Calculated properties

Formula, Symmetry, Functional, Density of states within about 0.2 eV of the Fermi level [states/eV per atom]
hexagonal Pd6GeSi2, P-6, BEEF-vdW, 0.228